| Compound | Symmetry | Theory | Formation energy [eV per atom] |
|---|---|---|---|
| PdNi3Al4 | P4/mmm | rVV10 | -0.69 |